Computed values

grain-boundary Al in fcc Cu, S11 (113)[1-10] symmetric tilt boundary, Cu substitutional site, 2.2 Å off the boundary plane, 1 solute/0.85 nm²; r²SCAN (remark: this method missed its lab check); segregation energy ΔE_seg from a bulk Cu substitutional site (negative if bound): -0.02 eV